{"formula": "second transition state in the aqueous cleavage of the Ge-O bond of GeH2(GeH3)-OH (a cluster model of germanium) by OH⁻", "case": "3 further explicit waters, etchant at 1 mol/L, associative path; at this point: Ge-O breaks and H transfer", "xc": "ωB97M-V/SMD//B3LYP-D4", "Ge-O Wiberg bond order (bond to the leaving group)": 0.22, "intrinsic atomic orbital charge on the central Ge [e]": 0.67, "intrinsic atomic orbital charge on the leaving O [e]": -0.87}